Computed values

| Formula | Case | Functional | Mean density of states in a window of roughly ±0.4 eV centred on E<sub>F</sub> [states/eV per atom] |
|---|---|---|---|
| WReMoS<sub>6</sub> (tungsten rhenium molybdenum sulfide) | 2D sheet | DFT (PBEsol) | 0.476 |